MgCo2MnO6 (R3) by r²SCAN+U → energy relative to the most stable decomposition products 52 meV atom⁻¹